First-principles data

Compound; Space group; Case; Method; E_f [eV]
La3PSe2; C2/m; P_i^0, 36-site supercell, all Δμ = 0 relative to the elemental phases; PBEsol; 1.57
Ti4C2SbP; P-6m2; Sb_P^0, 32-site supercell, all Δμ = 0 relative to the elemental phases; PBEsol; 2.21
HfNb2VN4; P3m1; Nb_V^0, 32-site supercell, all Δμ = 0 relative to the elemental phases; PBEsol; -0.52
RhCu2In; I-4m2; Cu_Rh^0, 32-site supercell, all Δμ = 0 relative to the elemental phases; r²SCAN; 0.72